DFT results

HSE06+D3(BJ) gives SnSTe in #186 (uniaxially strained by +1% along [1$\bar{1}$00]) a lowest zone-center optical phonon frequency (negative if imaginary) of 31.47 cm⁻¹.

PBEsol gives Ag$_2$Hg$_2$Sc$_2$TeS$_5$ in #1 a lowest zone-center optical phonon frequency (negative if imaginary) of 22.34 cm⁻¹.

PET-MAD-S 1.6 (machine-learned potential) predicts that AgCuCdSnSeS$_3$ in #1 has a lowest zone-center optical phonon frequency (negative if imaginary) of 37.52 cm⁻¹.

PBEsol gives Cd$_3$Hg$_2$Zn$_2$Te$_7$ in #160 a lowest zone-center optical phonon frequency (negative if imaginary) of 14.98 cm⁻¹, a mean phonon thermal conductivity κ$_{ph}$ at a temperature of 300 K of 1.734 W/(m K), a κ$_L$ (⊥ c, 300 K) of 1.861 W/(m K), a κ$_L$ along the c axis at room temperature of 1.480 W/(m K) and a lattice thermal conductivity (κ$_{xx}$ + κ$_{yy}$ + κ$_{zz}$)/3 at room temperature with one isotope per element of 1.751 W/(m K).

rVV10 predicts that N$_2$Se$_3$O in #9 has a lowest zone-center optical phonon frequency (negative if imaginary) of 46.37 cm⁻¹.

PBEsol predicts that InGaAl2N4 in R-3m (at 20 GPa) has a lowest zone-center optical phonon frequency (negative if imaginary) of 122.8 cm⁻¹, a mean phonon thermal conductivity κ$_{ph}$ at a temperature of 300 K of 22.55 W/(m K), a κ$_L$ (⊥ c, 300 K) of 25.50 W/(m K), a κ$_L$ along the c axis at room temperature of 16.65 W/(m K) and a lattice thermal conductivity (κ$_{xx}$ + κ$_{yy}$ + κ$_{zz}$)/3 at room temperature with one isotope per element of 22.73 W/(m K).

LDA gives GeSbSe3 in R-3 a lowest zone-center optical phonon frequency (negative if imaginary) of 43.19 cm⁻¹.

PBEsol predicts that TeS in #1 has a lowest zone-center optical phonon frequency (negative if imaginary) of 42.97 cm⁻¹.